We ran r2SCAN on Ti4Ga2S (space group C2/m, #12) and found that its cell volume per atom is 16.0 A^3/atom.

When RbKSc2S4 (space group P-6m2, #187) is calculated with r2SCAN, the cell volume per atom is 23.7 A^3/atom.

When Sc4ZrTaCo6 (space group I4/mmm) is calculated with r2SCAN, the second-order elastic constant C13 is 65.15 GPa, the second-order elastic constant C33 is 224.1 GPa, the second-order elastic constant C44 is 68.65 GPa, the largest atomic spin magnetic moment is 1.256 Bohr magnetons, the Poisson's ratio (Hill) is 0.249 and the vL (polycrystal) is 5.565 km s⁻¹.

We ran PET-OMat-S (machine-learned potential) on BaSrPt2Al3 (space group Cm) and found that its formation energy from the elements is -0.77 eV atom⁻¹.

When Cs2H2SSe (space group P-1, #2) (P-1 ordering, 0% unlike pairs) is calculated with PET-OMAD-S (machine-learned potential) (remark: doubtful: a label or description may not fit the structure that was computed), the formation energy from the elements is -0.77 eV atom⁻¹.

We ran HSE06 on Lu3RuGa2Zn3 (space group P-62m) (remark: doubtful) and found that its second-order elastic constant C33 is 100.1 GPa, its Poisson's ratio (Hill) is 0.312, its transverse elastic wave velocity in the polycrystal is 1.952 km s⁻¹ and its θD from the mean sound velocity is 242.9 K.

We ran HSE06 on Ta3PdNi2 (space group P4/mmm, #123) and found that its formation energy from the elements is -0.16 eV atom⁻¹.

When Zr2NbMn2 (space group Immm, #71) is calculated with BEEF-vdW, the cell volume per atom is 17.4 A^3/atom.

When TiFe3Al2 (space group P4/mmm) (-1.2% biaxial strain in the (001) plane) is calculated with PBEsol, the lattice strain Δd/d0 of the (001) planes is 1.089 %.

We ran MACE-MPA-0 (machine-learned potential) on Fe7Ni (space group Pmmm, #47) and found that its lowest zone-centre optic mode frequency (negative when imaginary) is 98.49 cm^-1.

We ran PBEsol on NbGeO4 (space group Cmmm, #65) (-1% (001) biaxial strain) and found that its N(E) within ~0.2 eV of EF is 0.256 states/eV per atom, its elastic strain energy is 3.089 meV/atom and its average of the two in-plane principal stresses (tension taken as positive) is -4.466 GPa.

When SmCoGe (space group P4/nmm, #129) is calculated with PBEsol+DMFT, the largest local d moment surviving at long times in the paramagnet is 0.270 Bohr magnetons, the maximum short-time (τ = 0) d-shell moment is 1.437 Bohr magnetons and the QP mass enhancement is 1.304.